First-principles data

tetragonal C1 Cu1 La2 Pt1 [P4/mmm] by N12 => density of states within about 0.2 eV of the Fermi level 0.819 states/eV per atom
cubic Mg2 Y1 [Fd-3m] by rev-vdW-DF2+U (remark: doubtful) => density of states within about 0.2 eV of the Fermi level 1.108 states/eV per atom
cubic In1 Ni2 [Fd-3m] by TPSS => density of states within about 0.2 eV of the Fermi level 1.244 states/eV per atom
cubic Pd3 Si1 [Pm-3m] by r2SCAN meta-GGA => density of states within about 0.2 eV of the Fermi level 0.281 states/eV per atom, mean Fermi velocity 2.441 10⁵ m/s
rhombohedral Cr3 Mo1 Nb2 [R-3m] by r2SCAN+SOC => density of states within about 0.2 eV of the Fermi level 1.058 states/eV per atom
tetragonal Cu1 Ge1 P2 [I-42d] by HSE06 hybrid DFT => density of states within about 0.2 eV of the Fermi level 0.432 states/eV per atom
monoclinic Ru1 Ta5 [C2/m], -3% [010] uniaxial strain by GGA-PBEsol => density of states within about 0.2 eV of the Fermi level 0.704 states/eV per atom, energy relative to the unstrained cell 10.68 meV/atom, uniaxial stress, positive in tension -6.839 GPa
tetragonal Cu1 Ge1 Nb2 [P4/mmm] by DFT-LDA => density of states within about 0.2 eV of the Fermi level 0.407 states/eV per atom, mean Fermi velocity 5.410 10⁵ m/s